DFT results

When a single Gd ↔ Zn site swap in Gd2Zn(SO4)2(TeO3)2 (space group P-1, no. 2) (charge: 0) is calculated with DFT-r2SCAN, the site-exchange energy for two neighboring atoms is 2.26 eV.
We ran r2SCAN+U on a single Ca ↔ Fe site swap in Ca2Fe3O8 (space group P-1, no. 2) (charge: 0) and found that its site-exchange energy for two neighboring atoms is 2.41 eV.
When a single Ga ↔ Sb site swap in zinc-blende GaSb (charge: 0) is calculated with r2SCAN+rVV10, the site-exchange energy for two neighboring atoms is 1.40 eV.
We ran DFT-r2SCAN on Fe and Ge on each other's sites in PrFeGe3 (space group I4mm) (charge: 0) and found that its site-exchange energy for two neighboring atoms is 1.49 eV.